Simulation summary

Formula	System	Functional	Remark	Bader charge of the reacting Sn atom at the transition state [e]	Bader charge of the reacting O atom at the transition state [e]	Bader charge of the reacting Si atom at the transition state [e]	Bader charge of the reacting F atom at the transition state [e]
bare rutile SnO2(110)	ligand transfer O* + SiF4 → O-SiF3* + F*, which hands F to a top Sn atom (originally bonded to 5 O), 1.29 nm² cell	r2SCAN+rVV10	sensitive to the slab's thickness	2.62	-1.42	3.39	-0.84